Compound; Theory; Remark; Result
CH3O(a) → CH3(a) + O(a) on NiSi(111)-Ni/Si; rev-vdW-DF2; not checked against measurements; ΔE of reaction with adsorbates at infinite separation -1.38 eV
gas-phase reaction SnH3Br → SnH3 + Br; CCSD(T)//PBE0-D3(BJ); -; bond dissociation energy at 298 K (as an enthalpy) 331.2 kJ mol⁻¹